DFT results

monoclinic zirconia (space group P2_1/c), C_O-Cl_O pair, charge -2, spin 1/2, on the O site with 4 Zr at a mean 2.21 Å and the O site with 3 Zr at a mean 2.09 Å, about C1 symmetry, nucleus: Zr with 7 O at 2.02 to 2.31 Å, 3.27 Å from the atom with the most spin / DFT-HSE06 (remark: hardly checked against measurements for such a metal; the orbital term is left out, and may be large; the isotropic part lacks core polarization) / anisotropic component (A∥ − A_iso)/2 of the ⁹¹Zr hyperfine tensor: -0.64 MHz